Computed values

Task: estimate the LDA result for orthorhombic AuCaSi (Pmma) (remark: doubtful).
Answer: density of states within about 0.2 eV of the Fermi level 0.310 states/eV per atom